Calculated properties

S at the Σ7 (111) twist grain boundary in fcc Cu, taking the place of copper atoms, 2.58 solute atoms per square nanometre | LAK + Landauer transport (remark: the same calculation in r2SCAN missed its lab check on pure metals' clean boundaries; the solute changed the boundary's structure; may not be converged) | specific resistance added to the clean boundary's 0.281 fΩ m² | specific resistance 0.386 fΩ m² | mean electron reflection probability 30.1 % | Landauer conductance per area 0.7795 ×10¹⁵ S/m²
W at the (10-11)[1-210] symmetric tilt grain boundary in hcp Ru, substituting for Ru, 2.53 solute atoms per nm² | PBEsol + Landauer transport (remark: the same calculation in r2SCAN missed its lab check on pure metals' clean boundaries; may not be converged) | specific resistance added to the clean boundary's 0.072 fΩ m² | specific resistance 0.355 fΩ m² | mean electron reflection probability 36.5 % | Landauer conductance per area 1.027 ×10¹⁵ S/m²
O impurity on an interstitial site at the 35.4° Σ27 (1 4̄ 1)/(1̄1 4̄ 5) asymmetric boundary in bcc Mo, rank 27 among 87 sites, lowest MLIP energy first, solute density 0.79 nm⁻² | LAK + Landauer transport (remark: the same calculation in r2SCAN missed its lab check on pure metals' clean boundaries) | specific resistance added to the clean boundary's 0.074 fΩ m² | specific resistance 1.07 fΩ m² | mean electron reflection probability (incident from the (1 -4 1) grain) 56.1 % | mean electron reflection probability (incident from the (-11 -4 5) grain) 55.3 % | Landauer conductance per area 0.5206 ×10¹⁵ S/m²